| Formula | Space group | System | Functional | Remark | Result |
|---|---|---|---|---|---|
| Ga-substituted wurtzite AlN (33.3% cation-site substitution) | - | zero pressure, one Al32Ga16N48 SQS, single-domain state | r2SCAN | not checked against measurements | elastic stiffness C11 391 GPa; elastic stiffness C12 136 GPa; elastic stiffness C13 100 GPa; elastic stiffness C33 398 GPa; elastic stiffness C44 112 GPa |
| F_O in amorphous Ga-Zn oxide (Ga:Zn = 1:1) | - | where the host O had bonds of 1.91 Å to Ga and 1.98, 2.00 and 2.02 Å to Zn, Fermi level at the bottom of the conduction band, with respect to 1/2 F2 and 1/2 O2 | DD-PBE0 | a learned potential made the glass; not checked against measurements; one site in one model | defect formation energy, q = +1 -0.10 eV; defect formation energy, q = -1 0.37 eV |
| Ir substituting for Ta in amorphous Ta2N | - | site-averaged | PBEsol on r2SCAN geometries | not checked against measurements; a learned potential made the glass; other atoms move most in some hops; some hops don't start from their lowest state; some hops differ from the host atom's; only 2 sites gave a value; sites were chosen for an easy hop of the host's atom | ΔQ relative to Ta self-diffusion (ΔEm − Eb, vacancy mechanism, Eb > 0 for attraction) -0.81 eV |
| an adlayer of hfac on Ir(211) | - | 1.82 nm² cell, hfac: hexafluoroacetylacetonate | RPBE//rev-vdW-DF2 | not checked against measurements; a forced packing, past saturation | ΔEf per adsorbate at θ = 3.3 nm⁻² (ref. H2O(g), CH4(g), HF(g), H2(g)) 12.24 eV; ΔEf per adsorbate at θ = 3.8 nm⁻² (ref. H2O(g), CH4(g), HF(g), H2(g)) 13.09 eV |
| (101)-oriented α-cristobalite SiO2 with a single-silanol surface concentration of 4.9 × 10¹⁴ cm⁻² | - | C atom (in C2H5Cl3Mo; bonded to 3 H and C) of the adsorbed product of the step O-MoCl4* + BEt3 → O-MoEtCl3* + BEt2Cl (earlier: MoCl5 binds at O-H and loses Cl as HCl), coverage 0.61 × 10¹⁴ cm⁻² | r2SCAN+rVV10 | the product may have lower forms | shortest C-H bond distance 1.09 angstrom; longest C–H bond length 1.10 angstrom; C–C bond length 1.53 angstrom; height above the topmost non-hydrogen atom of the adsorbate-free surface 1.2 angstrom |
| Al(N(CH3)2)(CH3)2 adsorbed on Al-terminated Al3Ti(110) | - | - | optB88-vdW//rev-vdW-DF2 | the same calculation in rev-vdW-DF2 missed its lab check; some starts fell apart, so it may be short-lived | adsorption energy, with more negative values meaning stronger binding -1.68 eV; formation energy relative to Al(s), CH4(g), NH3(g) and H2(g) 0.92 eV |
| monoclinic HfO2 | P2_1/c | ruthenium in an interstitial position, spin-polarized, total moment 2 μB at charge state +2 and 1 μB at charge state +1 | r2SCAN | the spin is unsure; this method missed its lab check | (1+/2+) thermodynamic transition level above the valence band edge 1.99 eV; (1+/2+) thermodynamic transition level below the conduction band edge 2.60 eV |
| InGaZnO4 | P2/m | pair made of an aluminum-for-gallium substitution and a nitrogen-for-oxygen substitution, Ga and Zn ordered in rows, charge +2, C1 but nearly Cs symmetry, local vibrational mode: the 2nd highest of 4 found about its light atoms | PBEsol at r2SCAN's lattice | its lab check passed, but had no case like this; the defect has a further local mode, which wasn't calculated | harmonic wavenumber 769 cm⁻¹ |
| gaseous InMe2(SiCl3) | - | name: dimethyl(trichlorosilyl)indium | ωB97M-V without VV10//ωB97X-D3(BJ) | not checked against measurements | static isotropic electronic polarizability α_iso 19.8 Å^3 |
| gas-phase protolysis Si(CH3)3(N(CH3)2) + N2H4 → Si(CH3)2(N(CH3)2)(NHNH2) + CH4 | - | - | ωB97X-D3(BJ) | - | length of the reacting Si–C bond in the first reactant 1.87 angstrom; Si–C Mayer bond order in the first reactant (reacting bond) 1.13; Hirshfeld partial charge on the Si atom of the first reactant 0.41 e; separation between the H and N atoms of the second reactant's reacting bond 1.02 angstrom; H-N Mayer BO (reacting bond, reactant 2) 0.99 |
| YAG (Y3Al5O12) | Ia-3d | boron-for-yttrium substitution, under the most favourable growth conditions for the dopant, Δμ_B = -5.15 eV and Δμ_Y = -8.43 eV relative to the elemental phases | r2SCAN with HSE06 band edges + a polaron self-interaction correction | not checked against measurements | E_f(q = +1, EF = E_VBM) 2.04 eV |
| polar Pca2₁ phase of ZrO2 with 6.25 cat.% Al and compensating vacancies on 1.56% of O sites | - | (001) film biaxially strained by 0%, one Zr30Al2O63 SQS, P reversal in 32 f.u., lowest path found, path unconstrained | r2SCAN+rVV10 | not checked against measurements | barrier height for polarization switching 20.8 meV per formula unit |